TaRh3Al2 (P4/mmm) / r2SCAN meta-GGA / imaginary dielectric function ε2 (interband only) at 3 eV: 12 / imaginary dielectric function ε2 (interband only) at 5 eV: 9.3